Simulation summary

NH on Ru(10-11) (supercell area of 0.93 nm²) was studied in RPBE//rev-vdW-DF2 (remark: at best metastable in rev-vdW-DF2; lies above a mixture of thinner and denser layers in rev-vdW-DF2), where its integral formation energy per adsorbate at 14.0 nm⁻², NH3(g)/H2(g) references equals 0.64 eV.
Within rev-vdW-DF2, an adlayer of NH2 on Mo(110) (1.12 nm² cell) is found to have an integral formation energy per adsorbate at 0.9 nm⁻², NH3(g)/H2(g) references of -1.24 eV, an integral formation energy per adsorbate at 3.6 nm⁻², NH3(g)/H2(g) references of -1.24 eV, an integral formation energy per adsorbate at 5.3 nm⁻², NH3(g)/H2(g) references of -1.23 eV, an integral formation energy per adsorbate at 7.1 nm⁻², NH3(g)/H2(g) references of -1.23 eV, an integral formation energy per adsorbate at 8.0 nm⁻², NH3(g)/H2(g) references of -1.13 eV and an integral formation energy per adsorbate at 8.9 nm⁻², NH3(g)/H2(g) references of -1.06 eV.